Simulation summary

[RPBE] Cu2Sb [P4/nmm], Ni substituting for Cu (9-fold site), 1 in 16: average DOS within approximately ±0.4 eV of the Fermi level = 0.314 states/eV per atom
[GGA-PBEsol] Fe [Fm-3m] (remark: doubtful): average DOS within approximately ±0.4 eV of the Fermi level = 1.630 states/eV per atom
[GFN1-xTB (tight binding)] Ge3Si2C [P3m1], Ga substituting for Si (site 1 of 2), 1 in 8: average DOS within approximately ±0.4 eV of the Fermi level = 0.174 states/eV per atom
[AM05] Ru5Pt3 [Pmm2], Au substituting for Pt (site 3 of 3), 16.7% Au: average DOS within approximately ±0.4 eV of the Fermi level = 1.173 states/eV per atom
[GGA-PBEsol] GaAlNAs [P3m1]: average DOS within approximately ±0.4 eV of the Fermi level = 0.111 states/eV per atom
[GGA-PBE] TaSe2, chlorine substitutional on selenium (Cl(Se)) in a sheet, 4.17% Cl: average DOS within approximately ±0.4 eV of the Fermi level = 0.566 states/eV per atom
[LAK] W2ReO9 [P-3m1], Ta substituting for W, 25% Ta: average DOS within approximately ±0.4 eV of the Fermi level = 0.117 states/eV per atom
[optB86b-vdW] ThReB4 [Cmmm]: average DOS within approximately ±0.4 eV of the Fermi level = 0.270 states/eV per atom
[GGA-PBE] PtPdNi2Si4 [Pm]: average DOS within approximately ±0.4 eV of the Fermi level = 0.311 states/eV per atom
[GGA-PBEsol] Hf3Ta3BC5 [P1], oxygen substitutional on carbon (O(C)) (site 1 of 5), 1 in 15: average DOS within approximately ±0.4 eV of the Fermi level = 0.262 states/eV per atom
[GGA-PBEsol] Ti2SiGe [Pmmm], Ga substituting for Si, 25% Ga: average DOS within approximately ±0.4 eV of the Fermi level = 0.616 states/eV per atom
[GGA-PBE] Ta3Fe [Fm-3m], V substituting for Ta (next to 4 Fe and 4 Ta), 1 in 24: average DOS within approximately ±0.4 eV of the Fermi level = 0.797 states/eV per atom
[AM05] Zr2TaC2N [I4/mmm], tin substitutional on zirconium (Sn(Zr)), 1 in 10: average DOS within approximately ±0.4 eV of the Fermi level = 0.283 states/eV per atom
[r²SCAN] Mg3Pt2Al [Fd-3m]: average DOS within approximately ±0.4 eV of the Fermi level = 0.354 states/eV per atom
[GGA-PBEsol] ordered W0.4Mo0.6C [P-6m2]: average DOS within approximately ±0.4 eV of the Fermi level = 0.201 states/eV per atom
[AM05] ordered Ta0.5Nb0.5C [R-3m]: average DOS within approximately ±0.4 eV of the Fermi level = 0.333 states/eV per atom
[LDA] PdSe(11-20) surface [P63/mmc], 5.7 Å film: average DOS within approximately ±0.4 eV of the Fermi level = 0.586 states/eV per atom
[r²SCAN] delta-Al3Ni2: average DOS within approximately ±0.4 eV of the Fermi level = 0.270 states/eV per atom
[GGA-PBE] ordered W0.5Mo0.5Al5 [P312]: average DOS within approximately ±0.4 eV of the Fermi level = 0.195 states/eV per atom
[GGA-PBE] ZrNi2 [Fd-3m], Y substituting for Zr, 1 in 8: average DOS within approximately ±0.4 eV of the Fermi level = 1.013 states/eV per atom
[r²SCAN] V2MnFe [P4/mmm], neutral manganese vacancy (Vac(Mn)), 32-atom cell (remark: doubtful): average DOS within approximately ±0.4 eV of the Fermi level = 0.753 states/eV per atom, spin polarisation of the electronic states near the Fermi level = 15.88 %, total magnetization of the cell = 4.583 μ_B, maximum atom-resolved spin moment = 1.825 μ_B
[r²SCAN] Ti3CrN4 [P4/mmm], carbon substitutional on nitrogen (C(N)) (next to 1 Cr and 5 Ti), 1 in 16: average DOS within approximately ±0.4 eV of the Fermi level = 0.399 states/eV per atom, total magnetization of the cell = 0.086 μ_B, maximum atom-resolved spin moment = 2.696 μ_B
[r²SCAN] PtNiCuAl3 [P4mm], neutral aluminum-on-copper antisite defect (Al(Cu)), 24-atom cell: average DOS within approximately ±0.4 eV of the Fermi level = 0.291 states/eV per atom
[GGA-PBE] FeB-type TiSi [Pnma], Ga substituting for Si, 1 in 16: average DOS within approximately ±0.4 eV of the Fermi level = 0.413 states/eV per atom